gas-phase ion-pair formation e⁻ + InMe2(tBu) → InMe2⁻ + tBu⁺ + e⁻; CCSD(T)//ωB97X-D3(BJ) (remark: not checked against measurements); thermochemical threshold energy at 0 K 7.78 eV
gas-phase dissociative ionization e⁻ + Co(tBu-dad)2 → Co(tBu-dad) + tBu-dad⁺ + 2 e⁻, tBu-dad: 1,4-di-tert-butyl-1,4-diazabutadiene; r2SCAN-D4//ωB97X-D3(BJ) (remark: not checked against measurements; a ground state's spin is unsure); thermochemical threshold energy at 0 K 11.62 eV
gas-phase formation of a rearranged NiPr2⁺ ion via e⁻ + PCl2(NiPr2) → PCl2 + NiPr2⁺ + 2e⁻; B2GP-PLYP-D3(BJ)//ωB97X-D3(BJ) (remark: not checked against measurements); thermochemical threshold energy at 0 K 7.69 eV
gas-phase dissociative electron attachment e⁻ + Ti(MeCp)H3 → TiH3⁻ + MeCp; PBE0-D3(BJ)//ωB97X-D3(BJ) (remark: not checked against measurements); thermochemical threshold energy at 0 K 2.67 eV
gas-phase ion-pair formation e⁻ + Ti(NMe2) → Ti⁻ + NMe2⁺ (rearranged) + e⁻; CCSD(T)//ωB97X-D3(BJ) (remark: not checked against measurements; a ground state's spin is unsure); thermochemical threshold energy at 0 K 8.65 eV
gas-phase dissociative ionization e⁻ + La(SMe)3 → La(SMe)2 + SMe⁺ (rearranged) + 2 e⁻; B2GP-PLYP-D3(BJ)//ωB97X-D3(BJ) (remark: not checked against measurements); thermochemical threshold energy at 0 K 11.80 eV
the gas-phase dissociative electron attachment e⁻ + Ni(OH)(hfac) → Ni(hfac) + OH⁻, hfac: hexafluoroacetylacetonato; B2GP-PLYP-D3(BJ)//ωB97X-D3(BJ) (remark: not checked against measurements); thermochemical threshold energy at 0 K 1.14 eV
e + AlBr3(pyridine) → AlBr3⁻ + pyridine (dissociative attachment, gas phase), py: pyridine; CCSD(T)//ωB97X-D3(BJ) (remark: not checked against measurements); thermochemical threshold energy at 0 K 0.23 eV
the gas-phase dissociative ionization e⁻ + BMe2(CH2SiMe3) → BMe2 + CH2SiMe3⁺ (rearranged) + 2 e⁻; B2GP-PLYP-D3(BJ)//ωB97X-D3(BJ) (remark: not checked against measurements); thermochemical threshold energy at 0 K 10.89 eV
gas-phase dissociative ionization e⁻ + MgCp(SiMe3) → MgCp⁺ + SiMe3 + 2 e⁻; B2GP-PLYP-D3(BJ)//ωB97X-D3(BJ) (remark: not checked against measurements); thermochemical threshold energy at 0 K 9.02 eV
ion-pair production in the gas phase (e + ZrF4(CO) → CO⁺ + ZrF4⁻ + e); CCSD(T)//ωB97X-D3(BJ) (remark: not checked against measurements); thermochemical threshold energy at 0 K 13.73 eV
the gas-phase dissociative electron attachment e⁻ + Si(tBu)F3 → Si(tBu)F2⁻ + F; CCSD(T)//ωB97X-D3(BJ) (remark: not checked against measurements); thermochemical threshold energy at 0 K 5.30 eV